Calculated properties

formula & space group & system & theory & remark & result \\
\hline
(11-20)-oriented ScAuGe surface & P63mc & 4.4 Å film & PBE & - & average nearest-neighbor distance 2.709 Å; extent of the slab's atomic coordinates along the surface normal 2.553 Å; closest atom–atom distance 2.659 Å \\
tellurobismuthite (bismuth telluride) & - & atomically thin sheet, 1 layer & r²SCAN+D4 & - & cleavage energy 0.25 J/m2 \\
CsNC & Amm2 & - & r²SCAN+D4 & - & computed energy band gap 4.68 eV \\
rocksalt lutetium monoselenide & - & Y(Lu), 1 in 16 & PBEsol & doubtful: it includes the strain energy of another functional's geometry & substitution energy E_sub -0.47 eV \\
InBi & P4/nmm & (001) surface, 5.0 Å film & PBE & - & density of states N(E) averaged over approximately EF ± 0.2 eV 0.374 states/eV per atom \\
TaWCN & Pmm2 & - & r2SCAN & - & a 2.860 Å; b lattice parameter 2.937 Å; cell length c 5.079 Å \\
(110)-oriented NaLiSiH6 surface & F-43m & 10.0 Å film & PBE & - & computed energy band gap 1.76 eV \\
ordered AlAs0.5P0.5 & P-4m2 & - & rSCAN & - & energy of mixing ΔE_mix (reference states: AlAs and AlP, both in space group F-43m) 7.211 meV per atom \\
ordered Ge0.625Si0.375 & R3m & Al(Si) (site 1 of 3), 1 in 12 & PET-MAD-S 1.6 (machine-learned potential) & - & substitution energy E_sub 0.08 eV \\
Ga2Al3P4As & R3m & (11-20) surface, 5.8 Å film & PBEsol & - & E_vac − E_CBM 5.15 eV \\
ordered W0.5Mo0.5B2 & R3m & - & PW91 & - & density of states N(E) averaged over approximately EF ± 0.4 eV 0.278 states/eV per atom \\
HfTa3C4 & Pm-3m & B(C) (next to 6 Ta), 1 in 16 & r2SCAN & doubtful & density of states N(E) averaged over approximately EF ± 0.4 eV 0.283 states/eV per atom \\
HfVTe4 & P2/m & atomically thin sheet, 2 layers & vdW-DF-cx & - & computed energy band gap 0.00 eV \\
Be4TeO7 & F-43m & neutral V(Be), 48-atom cell & revPBE & - & M_tot per cell 1.998 Bohr magnetons; maximum spin magnetic moment on a single atom 0.181 Bohr magnetons \\
Mn2Al5 & P4/mbm & - & PBEsol & - & net magnetization 0.54 Bohr magnetons per atom \\
ordered Si0.5Ge0.375Sn0.125 & Pm & neutral Si(i), under +0.75% of biaxial strain in the (100) plane (on the ordered crystal's own axes), 32-atom cell, from the pure elements & PBE & - & ΔEf 2.88 eV \\
WMo2S4Se2 & Cm & atomically thin sheet, 1 layer & PBE+D3(BJ) & - & ionisation energy 5.57 eV \\
ZrSi2GeO8 & P2/m & - & PBEsol & - & mean Ge–neighbor distance (6 nearest neighbors) 1.900 Å; mean Si–neighbor distance (6 nearest neighbors) 1.821 Å \\
MgBeZn2S4 & R3m & neutral V(Mg), 32-atom cell & PBEsol & - & mean outward relaxation of the nearest neighbours around the defect -0.119 Å; maximum host-atom displacement 0.181 Å \\
HfZrSi2SeS & P4mm & - & r²SCAN+rVV10 & doubtful & energy of mixing ΔE_mix (reference states: HfZrSi2S2 and HfZrSi2Se2, both in space group P4mm) 9.583 meV per atom \\
ordered Ta0.5Nb0.5N & Imm2 & O(N) (next to 4 Nb and 2 Ta), 1 in 16 & PBE & - & substitution energy E_sub -0.78 eV \\
LuOF & R-3m & (0001) surface, 6.2 Å film & HSE06@PBE & - & computed energy band gap 6.07 eV \\
(10-10)-oriented CaMgS2 surface & R-3m & 5.6 Å film & PBE & - & computed energy band gap 2.09 eV \\
(110)-oriented zincblende gallium nitride surface & F-43m & 9.7 Å film & PET-OMat-S (machine-learned potential) & - & surface energy σ 1.74 J/m2 \\
Al2GeSiO7 & Cm & F(O) (site 5 of 5), 7.14% F & r2SCAN & - & computed largest energy gap near the Fermi level 1.996 eV; computed E_gap (HOMO-LUMO) 0.873 eV \\
CaFe2PAs & I4mm & neutral P(As), 25-atom cell & LDA & - & density of states N(E) averaged over approximately EF ± 0.4 eV 0.540 states/eV per atom \\
ordered Sc0.75Al0.25N & Pm-3m & neutral O(i), 32-atom cell & PBEsol & - & maximum host-atom displacement 0.525 Å \\
Ca2OsH6 & Fm-3m & (111) surface, 4.1 Å film & PBE0@PBE & - & computed energy band gap 4.39 eV \\
WReS4 & Cm & atomically thin sheet, 2 layers & PBE+D3(BJ) & - & density of states N(E) averaged over approximately EF ± 0.2 eV 0.447 states/eV per atom \\
Ga3AlP3Sb & P3m1 & - & HSEsol & - & computed E_gap (HOMO-LUMO) 0.167 eV \\
CdBeSeTe & P3m1 & I(Se), 1 in 9 & PBE & - & a 4.176 Å; cell length c 7.043 Å; mean dopant–nearest-neighbour distance 2.484 Å; atomic volume change ΔΩ/Ω0 2.119 % \\
ScAl2In3N6 & C2/m & - & PET-MAD-S 1.6 (machine-learned potential) & - & formation energy -0.71 eV/atom \\